Simulation summary

[r2SCAN] CuBaAs₂O₇ [P2₁/c]: ΔHf = -1.7 eV per atom
[r2SCAN] InNiEr [P6̄2m]: ΔHf = -0.6 eV per atom
[r2SCAN] Sn₃TiO₈ [Immm]: ΔHf = -2.2 eV per atom
[r²SCAN+U] Zn₄Cr₃TiP₈O₂₈ [P1]: ΔHf = -2.3 eV per atom
[r²SCANh] Ag8Al7SbO16 [P1]: ΔHf = -1.9 eV per atom
[vdW-DF-cx] TaTe₅ [Cmcm]: ΔHf = -0.2 eV per atom
[r²SCAN+rVV10] defect chalcopyrite Ga₂CdSe₄: ΔHf = -0.7 eV per atom
[r²SCAN+rVV10] ScAlCO [R-3m]: ΔHf = -2.0 eV per atom